Calculated properties

Crystal, Symmetry, Functional, Mean distance d_avg of the 8 nearest atoms from the In site [Å]
CuInTe₂, Pm, rev-vdW-DF2, 2.946